Simulation summary

crystal, space group, system, theory, remark, isotropic ²⁹Si hyperfine coupling a [MHz], axial ²⁹Si hyperfine coupling b (A∥ = a + 2b) [MHz]
4H-SiC, #186, "Cl-Ti pair (Cl_C–Ti_Si), 4H polytype, charge +1, spin 1, on the quasi-cubic site of C and the quasi-cubic site of Si, about Cs symmetry, nucleus: Si with 4 C at 1.88 to 1.90 Å, 5.68 Å from the atom with the most spin", PBEsol on HSE06 geometries, the ground state is unsure; the isotropic part lacks core polarization, -46.2, -0.76
zinc-blende SiGe, -, "Mn in an interstitial position, an ordered alloy, charge 0, spin 3/2, about C3v symmetry, nucleus: Si with 4 Ge at 2.40 Å, 9.91 Å from the atom with the most spin, mean of 3 alike", HSE06, the ground state is unsure; the isotropic part lacks core polarization, 3.64, 0.09